First-principles data

Cu3AsS4 (P-43m, #215), Ag_Cu center, 1 of 12 replaced; r2SCAN; substitution energy: 0.64 eV
PtNi2Al3 (Pmmm, #47), In_Al center (next to 6 Al, 6 Ni and 2 Pt), 1 of 12 replaced; r2SCAN; substitution energy: 1.45 eV